With rSCAN, we obtain for Ir2ZnGe [Fm-3m] a volume per atom of 14 A^3/atom.